4H-SiC(000-1), with one H on each top C atom, etch step (*Si)3CH + CF3(g) → (*Si)3C• + CHF3(g) (CF3• taking H), 0.98 nm² cell | HSE06-D3(BJ)//r2SCAN+rVV10 with a ωB97M-V cluster correction (remark: r2SCAN+rVV10 missed its lab check on barriers; on the hexagonally stacked one of this polytype's two terraces; semilocal DFT tends to lower or remove radicals' barriers) | activation barrier (from the adsorbed state) 0.30 eV | transition-state energy (relative to the separated reactants) 0.13 eV | reverse barrier (from the adsorbed products) 0.70 eV | overall barrier (largest rise from any state to a later one, desorption included) 0.30 eV
a free-standing (011) film of 8 cation layers cut from non-polar orthorhombic (Pbcn) HfO2, indexed on a 4.9 × 5.7 × 5.2 Å cell, with 2 H2O taken up on each face per 38 Å² cell | r2SCAN on r2SCAN+rVV10 geometries (remark: the same calculation in r2SCAN+rVV10 missed its lab check) | surface energy (mean of both faces, relative to the crystal and free H2O at 0 K) 0.38 J/m² | energy change from the bare film (per H2O taken up, negative if favorable) -1.742 eV
amorphous In-Ga-Zn-O (In:Ga:Zn = 2:1:1), In atom (bonded to 6 O at 2.08 to 2.33 Å), defect-free, quenched sample 8 | LAK on r2SCAN geometries (remark: such values missed their lab check, which had only other elements; a learned potential made the glass; the sign means little, as η is near 1) | quadrupole coupling C_Q of ¹¹⁵In -162 MHz
amorphous In-Ga-Zn-O (In:Ga:Zn = 5:1:6), O atom (bonded to 4 Zn; 3.28 Å from the defect) at interstitial H (charge -1; as H on metal; nearest metals Zn at 1.7 Å, Zn at 1.8 Å, Zn at 2.9 Å, Zn at 2.9 Å and In at 3.1 Å) | HSE06 on r2SCAN geometries (remark: such values missed their lab check; a learned potential made the glass; usually not the lowest form at this charge) | quadrupole coupling C_Q of ¹⁷O -2.18 MHz
the aqueous cleavage of the Ge-Si bond of GeH(SiH3)(OH)-SiH3 (a cluster model of SiGe) by HF with H3O⁺, 3 further explicit waters, etchant at 1 mol/L, its parts already together, direct path with no adduct | LC-ωPBE-D3(BJ)/SMD//B3LYP-D4 (remark: this method missed its lab check) | Gibbs energy of the reactant complex relative to the separated reactants (25 °C) 8.7 kJ/mol | Gibbs energy of the transition state relative to the separated reactants (Ge-F forms, Ge-Si breaks and 3 H transfers, 25 °C) 164.2 kJ/mol | Gibbs energy of the product complex relative to the separated reactants (25 °C) -3.1 kJ/mol
amorphous GaZnO_x (Ga/Zn = 2/1), O atom (neighbours Ga at 1.83 Å (which has 4 O), Ga at 1.85 Å (4 O), Zn at 1.98 Å (4 O)), defect-free, quenched sample 6, 1 eV broadening, energy scale calibrated to ZnO's measured peak | LAK with a full core hole on r2SCAN geometries (remark: not checked against measurements; a learned potential made the glass) | peak cross-section of the O K-edge absorption (1st of 3 peaks) 1.13 Mb | peak cross-section of the O K-edge absorption (2nd of 3 peaks) 0.61 Mb | peak cross-section of the O K-edge absorption (3rd of 3 peaks) 0.47 Mb
oxygen vacancy with incorporated hydrogen near the interface between amorphous HfO₂ and the amorphous SiO₂ beneath it, 2.7 Å into the amorphous HfO2 from interface 1 | r2SCAN meta-GGA (remark: one site in one model; includes a wider rearrangement of the stack; not checked against measurements) | binding energy (positive if bound) relative to a free H atom (Fermi level at the CBM of amorphous HfO2) 3.87 eV
α-quartz silicon dioxide, zirconium substituting for silicon complexed with germanium substituting for silicon (ZrSi–GeSi), charge -1, spin 1/2, about C1 symmetry, nucleus: Ge with 4 O at 1.80 to 1.95 Å, part of the defect and with the most spin | HSE06 hybrid DFT (remark: a lower, rearranged state exists; the isotropic part lacks core polarization) | principal ⁷³Ge hyperfine value (smallest in size) -768 MHz | principal ⁷³Ge hyperfine value (middle in size) -771 MHz | principal ⁷³Ge hyperfine value (largest in size) -820 MHz
beta-silicon nitride [P6₃/m, hexagonal], iridium substituting for silicon (IrSi), charge 0, spin 1/2, about Cs symmetry | HSE06 hybrid DFT | net spin on all the Ir atoms 0.57 electrons | net spin on all the N atoms 0.38 electrons | net spin on all the Si atoms 0.05 electrons
2×1-reconstructed Ge(001), otherwise H-terminated, reaction SiH2Cl2(g) → SiHCl2* + H* (dissociative adsorption; SiHCl2 goes to the Sn atom and H to the Ge atom) at the two atoms of one dimer (bare Ge and bare Sn), 2.56 nm² cell | HSE06-D3(BJ)//r2SCAN+rVV10 (remark: r2SCAN+rVV10 missed its lab check on barriers; one fragment hasn't reached its own site; the saddle may be that of another motion) | activation barrier (from an intermediate) 0.62 eV | transition-state energy (relative to the separated reactants) -0.07 eV | overall barrier (largest rise from any state to a later one) 0.62 eV
cubic Rh (rhodium metal) [Fm3̄m, cubic], kink in the A-type step on the (111) surface, unreconstructed, from the vicinal (15 13 23) surface with kinks 12.0 Å apart and terraces 8.7 Å wide, mean over the Rh atoms with 7 neighbours within 3.20 Å | DFT (PBEsol) | outward displacement from the bulk site (normal to the vicinal surface) -0.13 Å | mean change in its bond lengths from the bulk -2.0 % | centre of its occupied d states (relative to the Fermi level) -2.33 eV
the reaction Sc(Me-amd)Cp2(g) + 25/4 [AlH(CH3)2]2(g) → Al3Sc(s) + 2 AlCp(g) + 15/2 Al(CH3)3(g) + C2H4(g) + 2 HCN(g) + 13/2 H2(g) + 5/2 CH4(g), Me-amd: N,N'-dimethylacetamidinate | rev-vdW-DF2 (remark: this method missed its lab check, putting depositions too far uphill) | electronic reaction energy 10.22 eV | reaction free energy with each gas at 1 bar (200 °C) -0.08 eV | reaction free energy with each gas at 1 bar (300 °C) -2.02 eV | reaction free energy with each gas at 1 bar (400 °C) -3.96 eV
bare TiN(111), ending in Ti, Ru atom (bonded to 3 Ti of the surface) of reacted RuO4 (split into Ru (on Ti) and 4 × O (on Ti)), coverage 1.08 per nm² | r2SCAN ΔSCF on r2SCAN+rVV10 geometries (remark: not checked against measurements; other products may be lower; less sure for a transition metal in a compound) | core-level Ru 3d5/2 binding-energy shift (relative to Ru bonded to 4 O in gaseous RuO4, after adding the adsorbate-free surface's work function) -12.07 eV | initial-state part of the Ru 3d5/2 shift (relative to Ru bonded to 4 O in gaseous RuO4, after adding the adsorbate-free surface's work function) -7.99 eV | final-state (screening) part of the Ru 3d5/2 shift (relative to Ru bonded to 4 O in gaseous RuO4, after adding the adsorbate-free surface's work function) -4.08 eV
diffusion of the pair of substitutional As and a vacancy on Si sites along the Σ3 (112)[1-10] symmetric tilt grain boundary in diamond-cubic Si, charge 0 | DFT (PBEsol) (remark: not checked against measurements) | migration barrier (along [1-10]) 1.79 eV | migration barrier (along [11-1]) 1.79 eV | migration barrier in the easiest direction minus the bulk's 0.82 eV | migration barrier in the easiest direction minus the bulk's, plus the segregation energy 0.16 eV
InP(110)-supported Mg_2 cluster (bare support), unreacted with the surface | r2SCAN+rVV10 (remark: this method missed its lab check; the flat form isn't level) | energy of the heaped or upright form less the flat-lying form 0.91 eV
cubic Au (gold) [Fm3̄m, cubic], vacancy-mediated calcium diffusion, on Au's site, paired with a vacancy of Au | optB86b-vdW on r2SCAN geometries (remark: not checked against measurements) | migration barrier (in all three dimensions) 0.47 eV | top of the highest hop in which the guest moves (above the lowest guest-vacancy pair) 0.36 eV | solute-vacancy binding energy (positive if they attract) 0.07 eV
H₂O₂/F⁻ oxidation of the Si-Si bond in the silicon cluster model SiH(OH)₂-SiH₃, in water, 3 further explicit waters, etchant at 1 mol/L, its parts already together, multistep oxidation | PBE0-D3(BJ)/SMD//B3LYP-D4 (remark: this method missed its lab check; the change with temperature is unreliable) | log10 of the Eyring rate per bond in s⁻¹ (80 °C, 1 mol/L of preassociated etchant) 3.4
monoclinic Al₇BN₈ [Cm, monoclinic], erbium substituting for aluminum (ErAl), an ordered alloy, on the 4b site with 4 N neighbours at a mean 1.90 Å | r2SCAN meta-GGA | Bader charge of the Er atom (defect charge +2) 1.97 e | Bader charge of the Er atom (defect charge 0) 1.90 e
single interstitial Mo atom in a-Hf₂Si₂O₅N₂, Fermi level at mid-gap | HSE06 on r2SCAN geometries (remark: not checked against measurements; a learned potential made the glass) | most stable charge state 2 e
bixbyite indium(III) oxide [Ia3̄, cubic], indium vacancy complexed with molybdenum substituting for indium (VIn–MoIn), charge +1, spin 1/2, on the In site with 6 O at a mean 2.18 Å and the In site with 6 O at a mean 2.19 Å, about C1 symmetry, nucleus: O with 4 In at 2.16 to 2.22 Å, 2.66 Å from the atom with the most spin | HSE06 hybrid DFT (remark: this charge is never the stable one) | principal ¹⁷O hyperfine value (smallest in size) 3.31 MHz | principal ¹⁷O hyperfine value (middle in size) 3.65 MHz | principal ¹⁷O hyperfine value (largest in size) -27.4 MHz | core-polarization part of the isotropic ¹⁷O hyperfine coupling 8.52 MHz
gas-phase dissociative ionization e⁻ + WCl5(NHtBu) → WCl4(NHtBu)⁺ + Cl + 2 e⁻ | PBE0-D3(BJ)//ωB97X-D3(BJ) (remark: not checked against measurements) | thermochemical threshold energy at 0 K 9.82 eV
ordered Hf₀.₅Zr₀.₅O₂ [Pc, monoclinic], silicon substituting for hafnium complexed with aluminum substituting for zirconium (SiHf–AlZr), polar orthorhombic phase, Hf and Zr in alternate (001) planes, charge 0, spin 1/2, about C1 symmetry, nucleus: O with 1 Si at 1.79 Å, 1 Zr at 2.50 Å and 1 Hf at 2.74 Å, with the most spin | HSE06 hybrid DFT (remark: a lower, rearranged state exists) | principal ¹⁷O hyperfine value (smallest in size) 64.0 MHz | principal ¹⁷O hyperfine value (middle in size) 64.4 MHz | principal ¹⁷O hyperfine value (largest in size) -279 MHz | core-polarization part of the isotropic ¹⁷O hyperfine coupling 98.3 MHz
La,Si-codoped t-HfO₂ (P42/nmc) with 12.5% La and 6.25% Si on the cation sublattice and 3.12% of O sites vacant for charge compensation, stress-free, one quasi-random Hf26La4Si2O62 cell | DFT-LDA (remark: the same calculation in r2SCAN+rVV10 missed its lab check; the tetragonal cell is distorted, and is tetragonal only on average) | energy relative to the polar Pca21 phase -57.2 meV per formula unit
Sn-O bond breaking by HF(aq) plus H₃O⁺(aq) in SnO₂ modeled as a Sn(OH)₃-OSn(OH)₃ cluster, 3 further explicit waters, etchant at 1 mol/L, its parts already together, a path on which the metal first binds the new group | LC-ωPBE-D3(BJ)/SMD//B3LYP-D4 (remark: this method missed its lab check; includes the metal's uptake of water; the metal may hold too few waters; forms with a further bridge, which can be much lower, were left out) | Gibbs energy of the reactant complex relative to the separated reactants (25 °C) -113.0 kJ/mol | Gibbs energy of the first transition state relative to the separated reactants (Sn-F forms and 2 H transfers, 25 °C) -75.7 kJ/mol | Gibbs energy of the product complex relative to the separated reactants (25 °C) -127.2 kJ/mol